Simulation summary

* (111)-oriented Al2BRh6 surface [Fm-3m], slab thickness = 4.5 Å: r2SCAN average nearest-neighbour interatomic distance 2.140 angstrom, film thickness t from the outermost nuclear positions 2.253 angstrom, min. internuclear distance 2.011 angstrom